Q: What does r2SCAN give for fluorine-site oxygen in rhombohedral VMgF6 (R-3) (site fraction 1/24)?
A: The net spin moment of the cell is 3 μB and the largest spin moment on one atom is 0.840 μB.

Q: What does r2SCAN+rVV10 give for manganese-site zinc in tetragonal MnCsF4 (P4/n) (site fraction 1/4)?
A: The net spin moment of the cell is 11 μB and the largest spin moment on one atom is 3.293 μB.

Q: What does r2SCAN give for oxygen-site sulfur in tetragonal MoCs2OCl5 (I4mm) (site fraction 1/4)?
A: The net spin moment of the cell is 4 μB and the largest spin moment on one atom is 0.785 μB.

Q: What does r2SCAN+D3(BJ) give for a neutral W-on-Y antisite in LiYW2O8 (P2/c) (48-atom cell)?
A: The net spin moment of the cell is 3 μB.

Task: estimate the MS1 result for bismuth-site palladium (5-fold site) in HP-bismuth oxide (with 6.25% palladium).
Answer: net spin moment of the cell 1.002 μB and largest spin moment on one atom 0.527 μB

Task: estimate the optB88-vdW result for tantalum-site calcium in tetragonal zinc tantalate (P42/mnm) (site fraction 1/8) (remark: doubtful: the moment doesn't fit the electron count, so bands are partly filled on this k-mesh).
Answer: net spin moment of the cell 2.288 μB and largest spin moment on one atom 0.434 μB

Q: What does PBEsol give for niobium-site titanium in orthorhombic NbTa2K3O9 (Cmmm) (site fraction 1/4) (remark: doubtful: the moment doesn't fit the electron count, so bands are partly filled on this k-mesh)?
A: The net spin moment of the cell is 0.583 μB and the largest spin moment on one atom is 0.024 μB.

Q: What does r2SCAN+rVV10 give for tantalum-site gallium in M-yttrium tantalate (C2/c) (site fraction 1/4)?
A: The net spin moment of the cell is 2 μB and the largest spin moment on one atom is 0.622 μB.

Q: What does PBEsol give for a neutral oxygen vacancy (site 3 of 7) in triclinic CrBaP2O7 (P-1) (supercell size: 44 atoms)?
A: The net spin moment of the cell is 16 μB and the largest spin moment on one atom is 3.210 μB.

Q: What does BEEF-vdW give for a neutral Se vacancy (next to 3 Mo) in a sheet of NbMo2Se6 (27-atom cell) (remark: doubtful)?
A: The net spin moment of the cell is 0.000 μB and the largest spin moment on one atom is 0.000 μB.

Task: estimate the AM05 result for a neutral Al vacancy (next to 4 As) in Al3As2Sb (P63mc) (48-atom cell) (remark: doubtful: the moment doesn't fit the electron count, so bands are partly filled on this k-mesh).
Answer: net spin moment of the cell 0.778 μB and largest spin moment on one atom 0.168 μB

Q: What does vdW-DF-cx give for triclinic H4Mn2P2SO9 (P1) (closely spaced dopants) (remark: not the ground state)?
A: The net spin moment of the cell is 16 μB and the largest spin moment on one atom is 3.592 μB.

Task: estimate the PBEsol result for the neutral hydrogen interstitial in orthorhombic CdZn2Te3 (Cmc21) (supercell size: 36 atoms) (remark: doubtful).
Answer: net spin moment of the cell 0.250 μB and largest spin moment on one atom 0.025 μB

Task: estimate the r2SCAN+rVV10 result for tungsten-site ruthenium in monoclinic zinc tungstate (site fraction 1/4).
Answer: net spin moment of the cell 2 μB and largest spin moment on one atom 0.992 μB

Task: estimate the HSE06 result for tellurium-site selenium (next to 3 Cr and 1 Mn) in rhombohedral Mn3Cr3Te8 (R-3m) (site fraction 1/16).
Answer: net spin moment of the cell 46 μB and largest spin moment on one atom 4.533 μB

Q: What does r2SCAN+D3(BJ)-ATM give for mercury-site silver (next to 4 S) in trigonal Zn3HgS3Se (P3m1) (with 12.5% silver) (remark: doubtful: the moment doesn't fit the electron count, so bands are partly filled on this k-mesh)?
A: The net spin moment of the cell is 0.556 μB and the largest spin moment on one atom is 0.086 μB.

Q: What does PBEsol give for indium-site tungsten in chalcopyrite copper indium diselenide (site fraction 1/10)?
A: The net spin moment of the cell is 1.074 μB and the largest spin moment on one atom is 0.581 μB.

Q: What does PBEsol+D3(BJ) give for Mg substituting for Si in SiO2 (I-42d) (1 in 16)?
A: The net spin moment of the cell is 2 μB and the largest spin moment on one atom is 0.389 μB.

Task: estimate the HSE06 result for barium-site cesium (12-fold site) in trigonal Ta2SrBa3O9 (P-3m1) (with 11.1% cesium).
Answer: net spin moment of the cell 1 μB and largest spin moment on one atom 0.141 μB

Task: estimate the SCAN result for silicon-site vanadium (next to 1 C) in tetragonal Si5CGe4 (I-4) (site fraction 1/15).
Answer: net spin moment of the cell 1 μB and largest spin moment on one atom 1.258 μB

Task: estimate the BLYP result for strontium-site potassium (next to 1 Br, 2 Cl and 3 P) in monoclinic Sr4P2ClBr (P2/m) (site fraction 1/16).
Answer: net spin moment of the cell 0.999 μB and largest spin moment on one atom 0.268 μB

Q: What does LDA give for magnesium-site iridium in wurtzite-derived Mg2PN3 (site fraction 1/12)?
A: The net spin moment of the cell is 0.999 μB and the largest spin moment on one atom is 0.566 μB.

Q: What does r2SCAN give for a neutral sulfur vacancy (next to 1 Ti and 2 Zr) in a sheet of TiZr2S6 (supercell size: 27 atoms)?
A: The net spin moment of the cell is 2 μB and the largest spin moment on one atom is 0.406 μB.

Q: What does r2SCAN give for a neutral lanthanum vacancy in monoclinic RuLa2LiO6 (P21/c) (supercell size: 40 atoms) (remark: not the ground state)?
A: The net spin moment of the cell is 9 μB and the largest spin moment on one atom is 1.507 μB.